Computed values

orthorhombic Sn2SbSe4(100) (Fdd2), 10.4-Å-thick slab; hybrid DFT (HSE06) (remark: doubtful: it includes the strain energy of another functional's geometry); surface energy: 0.20 J/m2
hexagonal PdNiGe(10-10) (P-62m), 21.5-Å-thick slab; MACE-MPA-0 (machine-learned potential); surface energy: 1.35 J/m2
TaVMo6 (P4/mmm); DFT (r2SCAN); density of states within about 0.4 eV of the Fermi level: 0.496 states/eV per atom
monoclinic GaI2 (C2), neutral I vacancy (site 2 of 2), supercell of 48 atoms; BEEF-vdW; net spin moment of the cell: 1.003 μB; largest spin moment on one atom: 0.261 μB
tetragonal MoCo8 (I4/mmm), neutral N interstitial, supercell of 27 atoms; BLYP; density of states within about 0.4 eV of the Fermi level: 1.223 states/eV per atom; spin polarisation near the Fermi level: -42.26 %; net spin moment of the cell: 28.11 μB; largest spin moment on one atom: 1.355 μB
As (P-3m1), neutral N interstitial, 36-atom cell, from the pure elements; optB88-vdW (remark: doubtful: it includes the strain energy of another functional's geometry); defect formation energy: 2.23 eV
monoclinic Mo4SSe4Te3 (Cm), neutral Se vacancy (site 2 of 4), supercell of 24 atoms; hybrid DFT (HSE06) (remark: doubtful); net spin moment of the cell: 0.500 μB; largest spin moment on one atom: 0.481 μB
hexagonal Sc6ZnBi2 (P-62m); BEEF-vdW (remark: doubtful: it includes the strain energy of another functional's geometry); energy of formation: -0.38 eV/atom